First-principles data

With DFT (r2SCAN), we obtain for BaSrZrS4 (I4mm) a cell volume per atom of 27.2 A^3/atom. With DFT (r2SCAN), we obtain for Cu<sub>4</sub>Ag<sub>3</sub>Sn<sub>3</sub> (P3m1) ((0001) biaxial strain, ε = -1.5%) a computed band gap E<sub>g</sub> of 0.00 eV.